Al1 Ga2 Ta1, (100)-oriented film, film thickness ca. 11 Å, Miller indices {110} in the underlying tetragonal lattice, Cd substitution at the outermost Al positions by PBEsol → mean nearest-neighbour distance 2.685 Å, thickness t measured between outermost atomic centres 10.23 Å, shortest interatomic distance between a substituted site and the remainder of the film 2.917 Å